{"formula": "alpha-quartz SiO2", "case": "(Al_Si + C_O) complex, C1-symmetric defect with net charge +1", "xc": "PBEsol at r2SCAN's lattice", "bond length C-O (at the defect) [Å]": 1.286}